DFT results

Crystal	Symmetry	Functional	Result
Na3POS3	Cmc21	r2SCAN	Na RMS displacement per axis at 0 K 0.077 Å; P RMS displacement per axis at 0 K 0.048 Å; O RMS displacement per axis at 0 K 0.062 Å; S RMS displacement per axis at 0 K 0.061 Å
BaAgB9O15	R3c	r2SCAN	Ag RMS displacement per axis at 0 K 0.052 Å; Ba RMS displacement per axis at 0 K 0.042 Å; B RMS displacement per axis at 0 K 0.055 Å; O RMS displacement per axis at 0 K 0.061 Å
Na₄Mg(SCN)₆	P3̄1c	r2SCAN	Na RMS displacement per axis at 0 K 0.083 Å; Mg RMS displacement per axis at 0 K 0.059 Å; C RMS displacement per axis at 0 K 0.070 Å; N RMS displacement per axis at 0 K 0.079 Å; S RMS displacement per axis at 0 K 0.070 Å
YCuZnAs₂	P3m1	r2SCAN	Y RMS displacement per axis at 0 K 0.040 Å; Cu RMS displacement per axis at 0 K 0.053 Å; Zn RMS displacement per axis at 0 K 0.048 Å; As RMS displacement per axis at 0 K 0.040 Å
rubidium hexafluorozirconate	P3̄m1	r2SCAN	Rb RMS displacement per axis at 0 K 0.053 Å; Zr RMS displacement per axis at 0 K 0.041 Å; F RMS displacement per axis at 0 K 0.078 Å
NaTl₂RhF₆	Fm3̄m	r2SCAN	Na RMS displacement per axis at 0 K 0.061 Å; Tl RMS displacement per axis at 0 K 0.044 Å; Rh RMS displacement per axis at 0 K 0.035 Å; F RMS displacement per axis at 0 K 0.073 Å
Ba2CoSi2O7	P-421m	r2SCAN+U	Ba RMS displacement per axis at 0 K 0.037 Å; Co RMS displacement per axis at 0 K 0.043 Å; Si RMS displacement per axis at 0 K 0.042 Å; O RMS displacement per axis at 0 K 0.060 Å
SrPbCdO₂Br₂	Cm	r2SCAN	Sr RMS displacement per axis at 0 K 0.045 Å; Pb RMS displacement per axis at 0 K 0.036 Å; Cd RMS displacement per axis at 0 K 0.045 Å; O RMS displacement per axis at 0 K 0.060 Å; Br RMS displacement per axis at 0 K 0.052 Å
PrCu₂Si₂	I4/mmm	r2SCAN	Pr RMS displacement per axis at 0 K 0.032 Å; Cu RMS displacement per axis at 0 K 0.045 Å; Si RMS displacement per axis at 0 K 0.048 Å
RbV(SO₄)₂	R3̄	r2SCAN+U	Rb RMS displacement per axis at 0 K 0.056 Å; V RMS displacement per axis at 0 K 0.041 Å; S RMS displacement per axis at 0 K 0.042 Å; O RMS displacement per axis at 0 K 0.062 Å
pyrochlore Lu₂Mn₂O₇	-	r2SCAN+U	Lu RMS displacement per axis at 0 K 0.032 Å; Mn RMS displacement per axis at 0 K 0.033 Å; O RMS displacement per axis at 0 K 0.052 Å
La₂MnZnAs₂O₂	P4̄m2	r2SCAN	La RMS displacement per axis at 0 K 0.034 Å; Mn RMS displacement per axis at 0 K 0.046 Å; Zn RMS displacement per axis at 0 K 0.047 Å; As RMS displacement per axis at 0 K 0.042 Å; O RMS displacement per axis at 0 K 0.057 Å
D022 TaNi₃	I4/mmm	r2SCAN	Ta RMS displacement per axis at 0 K 0.027 Å; Ni RMS displacement per axis at 0 K 0.039 Å
NiGeF6	P-31c	r2SCAN+U	Ni RMS displacement per axis at 0 K 0.041 Å; Ge RMS displacement per axis at 0 K 0.035 Å; F RMS displacement per axis at 0 K 0.058 Å
MnF2	Pbcn	r2SCAN+U	Mn RMS displacement per axis at 0 K 0.046 Å; F RMS displacement per axis at 0 K 0.067 Å
cupric arsenate	P1̄	r2SCAN	Cu RMS displacement per axis at 0 K 0.044 Å; As RMS displacement per axis at 0 K 0.035 Å; O RMS displacement per axis at 0 K 0.058 Å